First-principles data

Crystal	Case	Theory	Remark	Result
non-crystalline In–Ga–Zn oxide with [In]:[Ga]:[Zn] = 2:3:1	O atom (bonded to 2 In and 1 Ga; 3.20 Å from the defect) at an O vacancy holding one H (charge +1; as H on metal; the missing O was bonded to 1 In and 2 Ga; nearest metals Ga at 2.0 Å, In at 2.0 Å, Ga at 2.4 Å, Ga at 3.5 Å and Zn at 3.5 Å)	r²SCAN	such values missed their lab check; a learned potential made the glass	C_Q (e²qQ/h) of ¹⁷O 5.11 MHz; ηQ 0.25
amorphous InGaZnO4 (cooled at 3 K/ps)	O atom (bonded to 2 Ga and 1 Zn at 1.80 to 1.98 Å), defect-free, quenched sample 5	LAK on r²SCAN geometries	such values missed their lab check; a learned potential made the glass; the sign means little, as η is near 1	C_Q (e²qQ/h) of ¹⁷O -4.03 MHz
non-crystalline In–Ga–Zn oxide with [In]:[Ga]:[Zn] = 3:1:1	O atom (bonded to 2 In and 1 Ga; 3.80 Å from the defect) at an O vacancy holding one H (charge -1; as H on metal; the missing O was bonded to 2 In and 1 Zn; nearest metals Ga at 1.1 Å, Zn at 1.8 Å, Zn at 2.0 Å, In at 3.3 Å and Zn at 3.4 Å)	r²SCAN	such values missed their lab check; a learned potential made the glass; it may ionize in a larger cell; metals trap two of the electrons, and in HSE06 such forms are almost never as stable as charge +1	C_Q (e²qQ/h) of ¹⁷O 2.92 MHz; ηQ 0.60
In-Zn-O in the amorphous phase (In:Zn at. ratio 1:2)	O atom (bonded to 1 In and 3 Zn; 2.96 Å from the defect) at an O vacancy holding two H (charge +2; as one H on metal and a hydroxyl; the missing O was bonded to 2 In and 2 Zn; nearest metals Zn at 2.0 Å, In at 2.1 Å, In at 2.6 Å, Zn at 3.0 Å and Zn at 3.0 Å)	HSE06 on r²SCAN geometries	such values missed their lab check; a learned potential made the glass	C_Q (e²qQ/h) of ¹⁷O -2.19 MHz
non-crystalline In–Ga–Zn oxide with [In]:[Ga]:[Zn] = 2:2:1	O atom (bonded to 1 In and 2 Ga at 1.86 to 2.09 Å), defect-free, melt-quenched sample 3	LAK on r²SCAN geometries	such values missed their lab check; a learned potential made the glass	C_Q (e²qQ/h) of ¹⁷O 2.71 MHz
non-crystalline In–Ga–Zn oxide with [In]:[Ga]:[Zn] = 4:2:3	O atom (bonded to 2 In, 1 Ga and 1 Zn; 3.15 Å from the defect) at an O vacancy holding one H (charge +1; as H on metal; the missing O was bonded to 3 In; nearest metals In at 2.1 Å, In at 2.2 Å, In at 2.4 Å, In at 3.1 Å and In at 3.2 Å)	LAK on r²SCAN geometries	such values missed their lab check; a learned potential made the glass; the sign means little, as η is near 1	C_Q (e²qQ/h) of ¹⁷O -2.69 MHz
In-Ga-O in the amorphous phase (In:Ga at. ratio 1:2)	O atom (bonded to 2 In and 1 Ga; 3.46 Å from the defect) at an O vacancy (charge +2; the missing O was bonded to 4 In; nearest metals In at 2.0 Å, In at 2.2 Å, In at 2.5 Å, Ga at 3.2 Å and In at 3.5 Å)	HSE06 on r²SCAN geometries	such values missed their lab check; a learned potential made the glass; includes a lasting rearrangement of the glass; the sign means little, as η is near 1	C_Q (e²qQ/h) of ¹⁷O 6.44 MHz
amorphous In-Ga-Zn oxide (In:Ga:Zn = 2:1:1)	O atom (bonded to 3 In and 1 Zn at 1.96 to 2.27 Å), defect-free, quenched sample 7	r²SCAN	such values missed their lab check; a learned potential made the glass	C_Q (e²qQ/h) of ¹⁷O 2.11 MHz; ηQ 0.50
amorphous In-Ga-Zn oxide (In:Ga:Zn = 1:1:4)	O atom (bonded to 2 In and 1 Zn; 3.03 Å from the defect) at an O vacancy holding one H (charge +1; as H on metal; the missing O was bonded to 1 In, 1 Ga and 1 Zn; nearest metals In at 1.8 Å, Zn at 2.5 Å, Ga at 2.6 Å, In at 3.2 Å and Zn at 3.4 Å)	LAK on r²SCAN geometries	such values missed their lab check; a learned potential made the glass	C_Q (e²qQ/h) of ¹⁷O 3.73 MHz
non-crystalline In–Ga–Zn oxide with [In]:[Ga]:[Zn] = 1:3:6	O atom (neighbours Zn at 1.91 Å (which has 3 O), Zn at 1.96 Å (5 O), In at 2.08 Å (4 O); 2.77 Å from the defect) at an O vacancy (charge 0; the missing O was bonded to 1 In, 1 Ga and 2 Zn; nearest metals Ga at 1.7 Å, Zn at 1.7 Å, Zn at 1.9 Å, In at 2.8 Å and Ga at 3.5 Å)	HSE06 on r²SCAN geometries	such values missed their lab check; a learned potential made the glass	C_Q (e²qQ/h) of ¹⁷O 5.97 MHz; ηQ 0.32
amorphous Ga-Zn oxide (Ga:Zn = 1:1)	O atom (bonded to 2 Ga and 1 Zn; 2.99 Å from the defect) at an O vacancy (charge 0; the missing O was bonded to 2 Ga and 1 Zn; nearest metals Zn at 1.6 Å, Ga at 1.6 Å, Ga at 2.7 Å, Zn at 3.7 Å and Ga at 3.7 Å)	HSE06 on r²SCAN geometries	such values missed their lab check; a learned potential made the glass	C_Q (e²qQ/h) of ¹⁷O 6.11 MHz
amorphous In-Zn oxide (In:Zn = 1:1)	O atom (bonded to 1 In and 3 Zn; 3.03 Å from the defect) at an O vacancy (charge 0; the missing O was bonded to 1 In and 3 Zn; nearest metals In at 1.5 Å, Zn at 1.7 Å, Zn at 2.4 Å, Zn at 2.4 Å and In at 3.4 Å)	HSE06 on r²SCAN geometries	such values missed their lab check; a learned potential made the glass	C_Q (e²qQ/h) of ¹⁷O -2.44 MHz
non-crystalline In–Ga–Zn oxide with [In]:[Ga]:[Zn] = 5:1:6	O atom (bonded to 1 In, 1 Ga and 2 Zn at 1.88 to 2.53 Å), defect-free, melt-quenched sample 3	r²SCAN with semicore states	such values missed their lab check; a learned potential made the glass	C_Q (e²qQ/h) of ¹⁷O 3.27 MHz
non-crystalline In–Ga–Zn oxide with [In]:[Ga]:[Zn] = 1:1:2	O atom (bonded to 1 Ga and 2 Zn; 3.77 Å from the defect) at interstitial H (charge +1; as a hydroxyl; nearest metals Ga at 2.5 Å, Zn at 2.6 Å, Zn at 2.6 Å, Ga at 2.7 Å and In at 2.7 Å)	LAK on r²SCAN geometries	such values missed their lab check; a learned potential made the glass	C_Q (e²qQ/h) of ¹⁷O 4.54 MHz
Ga-Zn-O in the amorphous phase (Ga:Zn at. ratio 1:5)	O atom (bonded to 1 Ga and 2 Zn; 2.85 Å from the defect) at interstitial H (charge +1; as a hydroxyl; nearest metals Zn at 2.4 Å, Zn at 2.5 Å, Zn at 2.5 Å, Zn at 2.6 Å and Zn at 2.6 Å)	r²SCAN	such values missed their lab check; a learned potential made the glass	C_Q (e²qQ/h) of ¹⁷O 4.53 MHz; ηQ 0.60
In-Ga-O in the amorphous phase (In:Ga at. ratio 1:5)	O atom (bonded to 3 Ga; 3.50 Å from the defect) at interstitial H (charge +1; as a hydroxyl; nearest metals Ga at 2.3 Å, Ga at 2.6 Å, Ga at 2.6 Å, Ga at 2.7 Å and Ga at 2.9 Å)	r²SCAN	such values missed their lab check; a learned potential made the glass	C_Q (e²qQ/h) of ¹⁷O 6.58 MHz; ηQ 0.12
non-crystalline In–Ga–Zn oxide with [In]:[Ga]:[Zn] = 1:2:1	O atom (neighbours Ga at 1.83 Å (which has 3 O), Ga at 1.90 Å (4 O), Zn at 2.04 Å (4 O); 2.46 Å from the defect) at an O vacancy holding two H (charge 0; as two H on metals; the missing O was bonded to 1 In, 2 Ga and 1 Zn; nearest metals Ga at 1.8 Å, Ga at 2.1 Å, In at 2.1 Å, Zn at 2.6 Å and Zn at 3.6 Å)	HSE06 on r²SCAN geometries	such values missed their lab check; a learned potential made the glass	C_Q (e²qQ/h) of ¹⁷O 5.22 MHz; ηQ 0.44
In-Ga-O in the amorphous phase (In:Ga at. ratio 1:1)	O atom (bonded to 1 In and 2 Ga at 1.85 to 2.23 Å), defect-free, melt-quenched sample 3	r²SCAN with semicore states	such values missed their lab check; a learned potential made the glass	C_Q (e²qQ/h) of ¹⁷O 6.17 MHz
amorphous In-Ga-Zn oxide (In:Ga:Zn = 2:1:2)	O atom (bonded to 3 In and 1 Ga; 2.56 Å from the defect) at an O vacancy holding one H (charge +1; as H on metal; the missing O was bonded to 3 In and 1 Ga; nearest metals Ga at 1.9 Å, In at 2.2 Å, In at 2.4 Å, In at 2.5 Å and Ga at 3.4 Å)	r²SCAN	such values missed their lab check; a learned potential made the glass	C_Q (e²qQ/h) of ¹⁷O -1.97 MHz; ηQ 0.47
non-crystalline In–Ga–Zn oxide with [In]:[Ga]:[Zn] = 1:4:1	O atom (bonded to 2 In and 2 Ga; 3.22 Å from the defect) at interstitial H (charge -1; as H on metal; nearest metals In at 1.9 Å, In at 2.0 Å, Zn at 2.8 Å, In at 2.9 Å and Ga at 3.2 Å)	r²SCAN	such values missed their lab check; a learned potential made the glass; usually not the lowest form at this charge	C_Q (e²qQ/h) of ¹⁷O 2.23 MHz; ηQ 0.13
In-Zn-O in the amorphous phase (In:Zn at. ratio 1:3)	O atom (bonded to 4 Zn; 2.98 Å from the defect) at an O vacancy (charge +2; the missing O was bonded to 1 In and 4 Zn; nearest metals Zn at 2.0 Å, Zn at 2.0 Å, In at 2.3 Å, Zn at 2.8 Å and Zn at 2.9 Å)	r²SCAN	such values missed their lab check; a learned potential made the glass	C_Q (e²qQ/h) of ¹⁷O -2.57 MHz; ηQ 0.78
amorphous In-Ga-Zn oxide (In:Ga:Zn = 4:1:1)	O atom (of a hydroxyl; neighbours In at 2.12 Å (which has 6 O), In at 2.20 Å (6 O), In at 2.38 Å (6 O); H at 0.984 Å; 0.98 Å from the defect) at interstitial H (charge +1; as a hydroxyl; nearest metals In at 2.7 Å, In at 2.7 Å, In at 2.8 Å, In at 3.0 Å and In at 3.1 Å)	r²SCAN	such values missed their lab check; a learned potential made the glass; the structure isn't a minimum in HSE06; includes a lasting rearrangement of the glass	C_Q (e²qQ/h) of ¹⁷O -5.54 MHz; ηQ 0.20
amorphous Ga-Zn oxide (Ga:Zn = 1:2)	O atom (neighbours Zn at 1.94 Å (which has 4 O), Zn at 2.03 Å (4 O), Ga at 2.08 Å (5 O), Zn at 2.17 Å (4 O); 3.08 Å from the defect) at an O vacancy holding one H (charge +1; as H on metal; the missing O was bonded to 2 Ga and 2 Zn; nearest metals Ga at 1.7 Å, Zn at 2.5 Å, Zn at 2.7 Å, Zn at 3.4 Å and Ga at 3.6 Å)	LAK on r²SCAN geometries	such values missed their lab check; a learned potential made the glass; includes a lasting rearrangement of the glass	C_Q (e²qQ/h) of ¹⁷O -1.71 MHz; ηQ 0.07
non-crystalline In–Ga–Zn oxide with [In]:[Ga]:[Zn] = 5:1:3	O atom (bonded to 3 In and 1 Zn at 1.95 to 2.33 Å), defect-free, melt-quenched sample 1	HSE06 on r²SCAN geometries	such values missed their lab check; a learned potential made the glass	C_Q (e²qQ/h) of ¹⁷O -2.78 MHz